The (010) surface of BaAc4NiS4 (Cmcm) (no spin) was studied in DFT-PBEsol, where its surface formation energy equals 0.3 J m⁻².
A (0 1 3) slab of W3Ti (Immm, no. 71) was studied in DFT (r2SCAN), where its surface formation energy equals 3.4 J m⁻².
A (1 0 0) slab of AlOs2Re2W2V3 (I4/mmm, no. 139) was studied in DFT (r2SCAN), where its surface formation energy equals 3.2 J m⁻².
A (20-21) slab of CuSr4Li3As4 (P63/mmc, no. 194) was studied in r²SCAN+rVV10, where its surface formation energy equals 0.9 J m⁻².
The (001) surface of Hf3Ge7TcSiF32 (Pm) was studied in r²SCAN+rVV10 (remark: may be polar), where its surface formation energy equals 0.3 J m⁻².
A (0 1 5) slab of AlZr2GeSi2 (Amm2, no. 38) was studied in DFT (r2SCAN), where its surface formation energy equals 1.5 J m⁻².
A (11-23) slab of ZnKP (P63/mmc, no. 194) was studied in DFT (r2SCAN), where its surface formation energy equals 0.6 J m⁻².
Within r²SCAN+rVV10, the (001) surface of Y4Ag2Sb (I-42d) is found to have a surface formation energy of 1.2 J m⁻².
Within r²SCAN+rVV10, a (0 1 0) slab of HgAgZr4Hf2 (Pmmm, no. 47) is found to have a surface formation energy of 2.0 J m⁻².
A (1 0 1) slab of Sc2Cu2O5 (Pna21, no. 33) was studied in DFT (r2SCAN) (remark: may be polar), where its surface formation energy equals 1.3 J m⁻².
A (1 1 1) slab of CoGe2 (Fm-3m, no. 225) (spin polarization neglected) was studied in DFT (r2SCAN), where its surface formation energy equals 1.0 J m⁻².
Within DFT (r2SCAN), a (4 1 0) slab of PdY (Pnma, no. 62) is found to have a surface formation energy of 1.1 J m⁻².